Calculated properties

ZnGaAlSO3 (P1)
functional: SevenNet-0 (machine-learned potential)
transverse acoustic velocity v_T in polycrystalline form: 2.933 km s⁻¹
elastic Debye temperature θ_D: 397.8 K

La2Ru3Co (No. 166)
functional: DFT (PBEsol)
transverse acoustic velocity v_T in polycrystalline form: 1.256 km s⁻¹
elastic Debye temperature θ_D: 163.7 K

MgCu2SiS2Se2 (No. 42)
functional: HSE06 hybrid DFT
transverse acoustic velocity v_T in polycrystalline form: 2.625 km s⁻¹
elastic Debye temperature θ_D: 319.7 K

SrOsRuO6 (P312)
functional: DFT (PBEsol)
transverse acoustic velocity v_T in polycrystalline form: 2.421 km s⁻¹
elastic Debye temperature θ_D: 338.0 K

InGaAl2Sb4 (No. 115)
functional: DFT (PBEsol)
transverse acoustic velocity v_T in polycrystalline form: 2.333 km s⁻¹
elastic Debye temperature θ_D: 248.3 K

ZnCdN12 (P1)
functional: DFT (PBEsol)
transverse acoustic velocity v_T in polycrystalline form: 1.443 km s⁻¹
elastic Debye temperature θ_D: 194.3 K

Nb4TaTi3Si4 (No. 12)
functional: DFT (PBEsol)
transverse acoustic velocity v_T in polycrystalline form: 3.426 km s⁻¹
elastic Debye temperature θ_D: 455.6 K

Co7Al2 (No. 164)
functional: r2SCAN meta-GGA
transverse acoustic velocity v_T in polycrystalline form: 3.602 km s⁻¹
elastic Debye temperature θ_D: 530.7 K